Calculated properties

When Zn on Ga's site in beta-Ga2O3 (C2/m) (charge 0, spin 1/2, on the Ga site with 4 O at a mean 1.84 Å, about Cs symmetry, nucleus: O with 3 Ga at 1.84 to 1.92 Å, 2.78 Å from the atom with the most spin, mean of 2 alike) is calculated with DFT-HSE06, the isotropic ¹⁷O hyperfine coupling a is -2.68 MHz, the axial ¹⁷O hyperfine coupling b (A∥ = a + 2b) is -3.97 MHz, the quadrupole coupling eQVzz/h of ¹⁷O is 6.87 MHz, the field-gradient asymmetry η is 0.11, the net spin on the atom (in its Voronoi cell) is 0.020 electrons and the net s spin on the atom (in its PAW sphere) is 0.001 electrons.
We ran rev-vdW-DF2 on V in place of W in free-standing 2H-WSe2 (monolayer) and found that its most stable charge with Fermi level in mid gap is -1 e.